Calculated properties

r2SCAN+rVV10 gives the reaction B(C2H5)3(g) + H* → B(C2H5)2* + C2H6(g) (exchange with a surface group; the molecule's C atom bonds to the surface group's H atom, and the rest of the molecule stays on the surface) at a surface Ga atom on GaN(0001) surface with hydrogen adatoms (H on three top atoms in four, 1.05 nm² cell) (remark: not checked against measurements) a reactant adsorption energy (negative if bound) of -0.68 eV, a reaction energy with both reactants and products at infinite separation of 0.30 eV, an energy of the adsorbed products relative to the separated reactants, before desorption of -0.23 eV and an energy of desorption of the gaseous product of 0.53 eV.

r2SCAN+rVV10//rev-vdW-DF2 predicts that Ni(CH2CHCH2)2 adsorbed on (110)-oriented NiAl with Al/Ni termination after predeposition of 22.4 Ni atoms/nm² (0.94 nm² cell) (remark: the same calculation in rev-vdW-DF2 missed its lab check on clean surfaces; the surface itself rearranges; may include the slab's own magnetism; the layer rearranges into a higher form than its reference, and a lower one may exist; an adsorbed state may be short-lived) has an energy of adsorption (negative = exothermic) of -3.59 eV.